{"formula": "Y4IrAl12", "sg": "Im-3m", "xc": "DFT-r2SCAN", "free-carrier plasma frequency [eV]": 3.54, "r.m.s. Fermi speed [×10⁵ m/s]": 6.19, "ρ·λ [×10⁻¹⁶ Ω m²]": 25.3}
{"formula": "Ga2AuMg8", "sg": "Immm", "xc": "DFT-r2SCAN", "free-carrier plasma frequency [eV]": 4.97, "r.m.s. Fermi speed [×10⁵ m/s]": 8.11, "ρ·λ [×10⁻¹⁶ Ω m²]": 17.2, "minimum plasma energy ħω_p [eV]": 4.85, "maximum plasma frequency [eV]": 5.10, "resistivity × MFP along the best axis [×10⁻¹⁶ Ω m²]": 16.7}
{"formula": "Ag2GaSn", "sg": "P4/mmm", "xc": "DFT-r2SCAN", "free-carrier plasma frequency [eV]": 8.87, "r.m.s. Fermi speed [×10⁵ m/s]": 13.9, "ρ·λ [×10⁻¹⁶ Ω m²]": 8.99, "minimum plasma energy ħω_p [eV]": 8.12, "maximum plasma frequency [eV]": 9.22, "resistivity × MFP along the best axis [×10⁻¹⁶ Ω m²]": 8.30}
{"formula": "IrRu5Cr2", "sg": "Amm2", "xc": "DFT-r2SCAN", "free-carrier plasma frequency [eV]": 4.93, "r.m.s. Fermi speed [×10⁵ m/s]": 4.76, "ρ·λ [×10⁻¹⁶ Ω m²]": 11.1, "minimum plasma energy ħω_p [eV]": 4.76, "maximum plasma frequency [eV]": 5.08, "resistivity × MFP along the best axis [×10⁻¹⁶ Ω m²]": 10.1}
{"formula": "Sn2RhMgSr", "sg": "P4/nmm", "xc": "DFT-r2SCAN", "free-carrier plasma frequency [eV]": 4.26, "r.m.s. Fermi speed [×10⁵ m/s]": 6.42, "ρ·λ [×10⁻¹⁶ Ω m²]": 17.7, "minimum plasma energy ħω_p [eV]": 3.32, "maximum plasma frequency [eV]": 4.67, "resistivity × MFP along the best axis [×10⁻¹⁶ Ω m²]": 14.9}
{"formula": "ZrScAs2", "sg": "I4_1/amd", "xc": "DFT-r2SCAN", "free-carrier plasma frequency [eV]": 4.45, "r.m.s. Fermi speed [×10⁵ m/s]": 6.13, "ρ·λ [×10⁻¹⁶ Ω m²]": 16.4, "minimum plasma energy ħω_p [eV]": 3.47, "maximum plasma frequency [eV]": 4.87, "resistivity × MFP along the best axis [×10⁻¹⁶ Ω m²]": 14.2}
{"formula": "InPd2Mg4", "sg": "P6_3/mmc", "xc": "DFT-r2SCAN", "free-carrier plasma frequency [eV]": 5.91, "r.m.s. Fermi speed [×10⁵ m/s]": 8.79, "ρ·λ [×10⁻¹⁶ Ω m²]": 12.9, "minimum plasma energy ħω_p [eV]": 5.00, "maximum plasma frequency [eV]": 6.31, "resistivity × MFP along the best axis [×10⁻¹⁶ Ω m²]": 11.5}
{"formula": "Al6GaCu", "sg": "P4/mmm", "xc": "DFT-r2SCAN", "free-carrier plasma frequency [eV]": 10.07, "r.m.s. Fermi speed [×10⁵ m/s]": 12.7, "ρ·λ [×10⁻¹⁶ Ω m²]": 6.53, "minimum plasma energy ħω_p [eV]": 9.73, "maximum plasma frequency [eV]": 10.24, "resistivity × MFP along the best axis [×10⁻¹⁶ Ω m²]": 6.35}
{"formula": "MoTa2Ti3B4", "sg": "Amm2", "xc": "DFT-r2SCAN", "free-carrier plasma frequency [eV]": 4.01, "r.m.s. Fermi speed [×10⁵ m/s]": 3.70, "ρ·λ [×10⁻¹⁶ Ω m²]": 11.8, "minimum plasma energy ħω_p [eV]": 3.49, "maximum plasma frequency [eV]": 4.85, "resistivity × MFP along the best axis [×10⁻¹⁶ Ω m²]": 8.01}
{"formula": "AlCu2SeS2", "sg": "Cc", "xc": "DFT-r2SCAN", "free-carrier plasma frequency [eV]": 2.43, "r.m.s. Fermi speed [×10⁵ m/s]": 2.88, "ρ·λ [×10⁻¹⁶ Ω m²]": 25.2, "minimum plasma energy ħω_p [eV]": 2.04, "maximum plasma frequency [eV]": 2.94, "resistivity × MFP along the best axis [×10⁻¹⁶ Ω m²]": 17.0}
{"formula": "InAgBa4", "sg": "P4/mmm", "xc": "DFT-r2SCAN", "free-carrier plasma frequency [eV]": 2.36, "r.m.s. Fermi speed [×10⁵ m/s]": 3.62, "ρ·λ [×10⁻¹⁶ Ω m²]": 35.4, "minimum plasma energy ħω_p [eV]": 1.10, "maximum plasma frequency [eV]": 2.78, "resistivity × MFP along the best axis [×10⁻¹⁶ Ω m²]": 25.9}
{"formula": "AlZn4Cu3Ca2", "sg": "P-4m2", "xc": "DFT-r2SCAN", "free-carrier plasma frequency [eV]": 5.89, "r.m.s. Fermi speed [×10⁵ m/s]": 6.98, "ρ·λ [×10⁻¹⁶ Ω m²]": 10.7, "minimum plasma energy ħω_p [eV]": 4.63, "maximum plasma frequency [eV]": 6.43, "resistivity × MFP along the best axis [×10⁻¹⁶ Ω m²]": 8.99}
{"formula": "Cu5Ni6As", "sg": "Immm", "xc": "DFT-r2SCAN", "free-carrier plasma frequency [eV]": 4.47, "r.m.s. Fermi speed [×10⁵ m/s]": 4.50, "ρ·λ [×10⁻¹⁶ Ω m²]": 11.7, "minimum plasma energy ħω_p [eV]": 3.79, "maximum plasma frequency [eV]": 5.38, "resistivity × MFP along the best axis [×10⁻¹⁶ Ω m²]": 8.31}
{"formula": "MnCo3Zn2", "sg": "Cmmm", "xc": "DFT-r2SCAN", "free-carrier plasma frequency [eV]": 4.40, "r.m.s. Fermi speed [×10⁵ m/s]": 3.62, "ρ·λ [×10⁻¹⁶ Ω m²]": 12.3, "minimum plasma energy ħω_p [eV]": 3.97, "maximum plasma frequency [eV]": 5.00, "resistivity × MFP along the best axis [×10⁻¹⁶ Ω m²]": 9.93}
{"formula": "La3Y2NpN6", "sg": "C2/m", "xc": "DFT-r2SCAN", "free-carrier plasma frequency [eV]": 2.80, "r.m.s. Fermi speed [×10⁵ m/s]": 5.09, "ρ·λ [×10⁻¹⁶ Ω m²]": 32.6, "minimum plasma energy ħω_p [eV]": 2.59, "maximum plasma frequency [eV]": 2.98, "resistivity × MFP along the best axis [×10⁻¹⁶ Ω m²]": 29.1}
{"formula": "Bi2Au2Ca3", "sg": "Cmmm", "xc": "r2SCAN+rVV10", "free-carrier plasma frequency [eV]": 4.82, "r.m.s. Fermi speed [×10⁵ m/s]": 8.92, "ρ·λ [×10⁻¹⁶ Ω m²]": 20.7, "minimum plasma energy ħω_p [eV]": 3.33, "maximum plasma frequency [eV]": 6.79, "resistivity × MFP along the best axis [×10⁻¹⁶ Ω m²]": 12.3}
{"formula": "Y3Fe", "sg": "Cmcm", "xc": "DFT-r2SCAN", "free-carrier plasma frequency [eV]": 1.49, "r.m.s. Fermi speed [×10⁵ m/s]": 1.84, "ρ·λ [×10⁻¹⁶ Ω m²]": 43.9, "minimum plasma energy ħω_p [eV]": 1.13, "maximum plasma frequency [eV]": 1.71, "resistivity × MFP along the best axis [×10⁻¹⁶ Ω m²]": 33.7}
{"formula": "ordered RhIn0.5Ga0.5", "sg": "P4/mmm", "xc": "DFT-r2SCAN", "free-carrier plasma frequency [eV]": 5.46, "r.m.s. Fermi speed [×10⁵ m/s]": 7.52, "ρ·λ [×10⁻¹⁶ Ω m²]": 13.4, "minimum plasma energy ħω_p [eV]": 5.14, "maximum plasma frequency [eV]": 6.05, "resistivity × MFP along the best axis [×10⁻¹⁶ Ω m²]": 10.0}
{"formula": "ZrPSe", "sg": "Immm", "xc": "DFT-r2SCAN", "free-carrier plasma frequency [eV]": 1.37, "r.m.s. Fermi speed [×10⁵ m/s]": 3.50, "ρ·λ [×10⁻¹⁶ Ω m²]": 106, "minimum plasma energy ħω_p [eV]": 0.64, "maximum plasma frequency [eV]": 2.07, "resistivity × MFP along the best axis [×10⁻¹⁶ Ω m²]": 51.4}
{"formula": "RuNiNb6", "sg": "I4/mmm", "xc": "DFT-r2SCAN", "free-carrier plasma frequency [eV]": 4.29, "r.m.s. Fermi speed [×10⁵ m/s]": 3.14, "ρ·λ [×10⁻¹⁶ Ω m²]": 10.4, "minimum plasma energy ħω_p [eV]": 3.37, "maximum plasma frequency [eV]": 4.68, "resistivity × MFP along the best axis [×10⁻¹⁶ Ω m²]": 9.07}
{"formula": "In4Pd5Sc", "sg": "P4/mmm", "xc": "DFT-r2SCAN", "free-carrier plasma frequency [eV]": 6.04, "r.m.s. Fermi speed [×10⁵ m/s]": 8.14, "ρ·λ [×10⁻¹⁶ Ω m²]": 11.4, "minimum plasma energy ħω_p [eV]": 5.15, "maximum plasma frequency [eV]": 6.44, "resistivity × MFP along the best axis [×10⁻¹⁶ Ω m²]": 10.2}
{"formula": "ordered LaZn2Ge1.5Si0.5", "sg": "P-4m2", "xc": "DFT-r2SCAN", "free-carrier plasma frequency [eV]": 4.59, "r.m.s. Fermi speed [×10⁵ m/s]": 8.47, "ρ·λ [×10⁻¹⁶ Ω m²]": 21.3, "minimum plasma energy ħω_p [eV]": 1.61, "maximum plasma frequency [eV]": 5.50, "resistivity × MFP along the best axis [×10⁻¹⁶ Ω m²]": 15.0}
{"formula": "Ga5Mo2", "sg": "P4/mbm", "xc": "DFT-r2SCAN", "free-carrier plasma frequency [eV]": 3.26, "r.m.s. Fermi speed [×10⁵ m/s]": 3.58, "ρ·λ [×10⁻¹⁶ Ω m²]": 18.3, "minimum plasma energy ħω_p [eV]": 3.02, "maximum plasma frequency [eV]": 3.68, "resistivity × MFP along the best axis [×10⁻¹⁶ Ω m²]": 16.4}
{"formula": "Rh2La5Sb", "sg": "I4/mcm", "xc": "DFT-r2SCAN", "free-carrier plasma frequency [eV]": 2.03, "r.m.s. Fermi speed [×10⁵ m/s]": 2.46, "ρ·λ [×10⁻¹⁶ Ω m²]": 32.1, "minimum plasma energy ħω_p [eV]": 1.55, "maximum plasma frequency [eV]": 2.23, "resistivity × MFP along the best axis [×10⁻¹⁶ Ω m²]": 27.0}
{"formula": "ZnPt4Sr2Si3", "sg": "P-4m2", "xc": "DFT-r2SCAN", "free-carrier plasma frequency [eV]": 4.37, "r.m.s. Fermi speed [×10⁵ m/s]": 5.21, "ρ·λ [×10⁻¹⁶ Ω m²]": 14.6, "minimum plasma energy ħω_p [eV]": 3.09, "maximum plasma frequency [eV]": 4.89, "resistivity × MFP along the best axis [×10⁻¹⁶ Ω m²]": 11.8}
{"formula": "AuFe4", "sg": "I4/m", "xc": "DFT-r2SCAN", "free-carrier plasma frequency [eV]": 6.25, "r.m.s. Fermi speed [×10⁵ m/s]": 5.61, "ρ·λ [×10⁻¹⁶ Ω m²]": 9.51, "minimum plasma energy ħω_p [eV]": 6.25, "maximum plasma frequency [eV]": 6.26, "resistivity × MFP along the best axis [×10⁻¹⁶ Ω m²]": 8.78}
{"formula": "Gd2InGe2", "sg": "P4/mbm", "xc": "DFT-r2SCAN", "free-carrier plasma frequency [eV]": 3.04, "r.m.s. Fermi speed [×10⁵ m/s]": 4.09, "ρ·λ [×10⁻¹⁶ Ω m²]": 23.0, "minimum plasma energy ħω_p [eV]": 3.03, "maximum plasma frequency [eV]": 3.06, "resistivity × MFP along the best axis [×10⁻¹⁶ Ω m²]": 21.6}
{"formula": "ZnCoY2C", "sg": "P4/mmm", "xc": "DFT-r2SCAN", "free-carrier plasma frequency [eV]": 3.13, "r.m.s. Fermi speed [×10⁵ m/s]": 3.57, "ρ·λ [×10⁻¹⁶ Ω m²]": 19.1, "minimum plasma energy ħω_p [eV]": 2.94, "maximum plasma frequency [eV]": 3.22, "resistivity × MFP along the best axis [×10⁻¹⁶ Ω m²]": 18.6}
{"formula": "CuPd2Hf", "sg": "Pmmn", "xc": "DFT-r2SCAN", "free-carrier plasma frequency [eV]": 5.11, "r.m.s. Fermi speed [×10⁵ m/s]": 6.26, "ρ·λ [×10⁻¹⁶ Ω m²]": 12.6, "minimum plasma energy ħω_p [eV]": 4.13, "maximum plasma frequency [eV]": 5.71, "resistivity × MFP along the best axis [×10⁻¹⁶ Ω m²]": 10.5}
{"formula": "AsTe5", "sg": "Cmmm", "xc": "r2SCAN+rVV10", "free-carrier plasma frequency [eV]": 6.30, "r.m.s. Fermi speed [×10⁵ m/s]": 9.37, "ρ·λ [×10⁻¹⁶ Ω m²]": 13.6, "minimum plasma energy ħω_p [eV]": 3.86, "maximum plasma frequency [eV]": 9.44, "resistivity × MFP along the best axis [×10⁻¹⁶ Ω m²]": 7.56}
{"formula": "Mg2Pd2InGa", "sg": "Pmc21", "xc": "DFT-r2SCAN", "free-carrier plasma frequency [eV]": 5.29, "r.m.s. Fermi speed [×10⁵ m/s]": 7.50, "ρ·λ [×10⁻¹⁶ Ω m²]": 14.1, "minimum plasma energy ħω_p [eV]": 4.38, "maximum plasma frequency [eV]": 6.46, "resistivity × MFP along the best axis [×10⁻¹⁶ Ω m²]": 10.1}
{"formula": "Al3TiHf2", "sg": "P6_3/mmc", "xc": "DFT-r2SCAN", "free-carrier plasma frequency [eV]": 2.25, "r.m.s. Fermi speed [×10⁵ m/s]": 2.31, "ρ·λ [×10⁻¹⁶ Ω m²]": 24.5, "minimum plasma energy ħω_p [eV]": 1.82, "maximum plasma frequency [eV]": 2.44, "resistivity × MFP along the best axis [×10⁻¹⁶ Ω m²]": 21.7}